Calculated properties

At the B3LYP-D4/C-PCM level, the first saddle point along the Si–Ge bond-breaking path for SiH2(GeH3)-GeH3 (SiGe cluster model) + F⁻ in water (4 further explicit waters, etchant at 1 mol/L, associative path; at this point: Si-F forms) shows a silicon–germanium separation along the bond to the leaving group of 2.455 Å, an imaginary frequency magnitude of 112 1/cm, a Si-F distance (forming bond) of 2.199 Å and an angle between the incoming and leaving groups at the reaction center of 176 °.
According to B3LYP-D4/C-PCM, the first intermediate in the aqueous oxidation of the Si-Ge bond of SiH(OH)2-GeH3 (a cluster model of SiGe) by H2SO5 (3 further explicit waters, etchant at 1 mol/L, its parts already together, multistep oxidation; at this point: adduct) has a silicon–germanium separation along the bond to the leaving group of 2.405 Å.
At the B3LYP-D4/C-PCM level, the first intermediate in the aqueous cleavage of the Si-Ge bond of SiH-Ge at a corner of a ten-atom cage cut from silicon and capped with H, as on a (111) face, with Si elsewhere (a cluster model of SiGe) by HF2⁻ (3 further explicit waters, etchant at 1 mol/L, associative path; at this point: adduct) shows a silicon–germanium separation along the bond to the leaving group of 2.545 Å, a length of the new Si-F bond of 1.950 Å and an angle θ between the newly formed bond and the bond to the leaving group (LG) of 175 °.
At the B3LYP-D4/C-PCM level, the first transition state in the aqueous cleavage of the Si-Ge bond of Si(OH)2-Ge on an edge of a ten-atom cage cut from silicon and capped with H, as on a (100) face, with Si elsewhere (a cluster model of SiGe) by OH⁻ (3 further explicit waters, etchant at 1 mol/L, associative path; at this point: Si-O forms) shows a silicon–germanium separation along the bond to the leaving group of 2.439 Å, an imaginary frequency magnitude of 187 1/cm, a Si-O distance (forming bond) of 2.400 Å and an angle between the incoming and leaving groups at the reaction center of 172 °.
According to B3LYP-D4/C-PCM, the second transition state in the aqueous cleavage of the Si-Ge bond of SiH(GeH3)(OH)-GeH3 (a cluster model of SiGe) by water (helped by NH3) (3 further explicit waters, etchant at 1 mol/L, associative path; at this point: Si-Ge breaks) has a silicon–germanium separation along the bond to the leaving group of 3.125 Å and an imaginary frequency magnitude of 64 1/cm.